hydroxylated (101) face of α-cristobalite SiO2 with 4.9 OH nm⁻² present as single silanols, band of the C-H stretch of CH2 bonded to C and N (the lower in wavenumber of 2 such; one mode per cell) at the reacting site after the step O-H* + SiMe3(NEt2) → O-SiMe2(NEt2)* + CH4, 1.6 nm² supercell
functional: r²SCAN+rVV10
remark: not checked against measurements; the product may have lower forms
infrared intensity I_⊥ (per cell, field perpendicular to the surface plane): 7.6 km/mol